DFT results

1. freestanding (111)-oriented cubic fluorite CeO₂ (Fm-3m) film 6 cation layers thick, 2 Y_Ce and 1 V_O in a bare 1×2 cell of 102 Å², dopants in the first subsurface cation layer: one-shot HSE06 on r2SCAN+rVV10 orbitals and geometries (remark: not checked against measurements) solution energy (taking up bixbyite Y2O3 and giving off fluorite CeO2) 0.127 eV per Y
2. MoSi2 [I4/mmm], Si vacancy: PBEsol + dilute-defect thermodynamics with r2SCAN vibrations (remark: the same calculation in r2SCAN missed its lab check on diffusion in compounds; may not be converged with the cell's size) lg c_d at thermal equilibrium, 400 °C, stoichiometric material, c_d per lattice site -16.8, log₁₀ of the thermal-equilibrium defect concentration per lattice site at 400 °C for an 0.2 at.% Mo excess -6.7, log₁₀ of the thermal-equilibrium defect concentration per lattice site at 400 °C for an 0.2 at.% Si excess -24.1
3. O_i near the SiO₂/Al₀.₂₅Ga₀.₇₅N interfaces (polar faces of Al₀.₂₅Ga₀.₇₅N), 0.5 Å into the amorphous SiO2 from interface 2, the N face, (000-1), of Al0.25Ga0.75N against SiO2, bonded to 1 Ga + 1 Si at charge +2, bonded to 1 Ga + 1 Si at charge -2, Fermi level at the VBM of Al0.25Ga0.75N, against O2 molecules: HISS (remark: one site in one model; includes a wider rearrangement of the stack; an unsure charge correction; its depth differs with its charge; not checked against measurements) E_f (q = -2) 5.28 eV
4. CHCNH* → CHCN* + H* on Al/Cu-terminated θ-CuAl₂(101): rev-vdW-DF2 r(N···H) of the scissile bond in the transition structure 1.37 Å, magnitude of the imaginary vibrational wavenumber at the saddle point, slab kept rigid 1373 cm⁻¹, transition-state net Bader charge of the adsorbate -1.26 e, zero-point energy correction to the forward activation energy -0.21 eV
5. amorphous In-Ga-Zn oxide (In:Ga:Zn = 1:4:1), Zn atom (bonded to 4 O; 3.57 Å from the defect) at an O vacancy with one H 2.0 Å away (charge -1; as H on metal; the missing O was bonded to 1 In and 2 Ga; the metals nearest to the vacant site are Ga at 1.5 Å, In at 1.6 Å, Ga at 2.3 Å, Ga at 3.3 Å and Zn at 3.6 Å): r²SCAN (remark: such values missed their lab check; a learned potential made the glass; metals trap two of the electrons, and in HSE06 such forms are almost never as stable as charge +1) zinc-67 quadrupolar coupling C_Q 30.9 MHz, quadrupole asymmetry parameter η 0.39
6. gallium(III) arsenide (GaAs), Cu-Te pair (Cu_Ga–Te_As), charge -1, atom: Cu with 3 As at 2.34 Å and 1 Te at 2.56 Å, part of the defect: r2SCAN ΔSCF (remark: such values missed their lab check, which had only other elements; one k-point can split like atoms by about 0.3 eV) Cu 2p binding energy minus that of copper substituting for gallium in charge state -2 0.39 eV, Cu 2p BE shift due to initial-state effects, relative to the Cu-on-Ga defect at q = -2 0.30 eV, core-hole screening contribution to the Cu 2p binding-energy shift with respect to substitutional Cu_Ga with charge -2 0.09 eV
7. 4H-carborundum, Ru substituting for Si (Ru_Si), 4H polytype, charge +1, spin 1/2, on the hexagonal site of Si, about C1 symmetry, nucleus: Ru with 4 C at 1.95 to 1.97 Å, part of the defect and with the most spin: HSE06 (remark: sensitive to the k-mesh) Voronoi spin population of the atom 0.726 electrons, local s-channel spin population (PAW-sphere projection) 0.005 electrons, PAW-sphere p spin population of the atom -0.005 electrons, integrated d spin density inside the atomic PAW sphere 0.697 electrons, f component of the site's PAW-sphere spin magnetisation -0.001 electrons
8. TiN(111) with a full NH adlayer extending the nitrogen sublattice, surface N atom (bonded to H and 3 Ti, and to Ga of the adsorbate; 0.2 Å above the adsorbate-free surface's top heavy atom) beside the adsorbed product of the step N-H* + GaMe3 → N-GaMe2* + CH4, surface coverage 1.08 nm⁻²: r2SCAN ΔSCF on r2SCAN+rVV10 geometries (remark: its lab check passed, but had no case like this; an idealized termination; the product may have lower forms) E_B(N 1s) (E_F = 0, calibrated to one experimental line) 397.11 eV, ΔE_B(N 1s) relative to the substrate line -0.11 eV, initial-state N 1s chemical shift referenced to the substrate signal -0.61 eV, N 1s XPS shift due to final-state effects, measured from the substrate's own peak 0.50 eV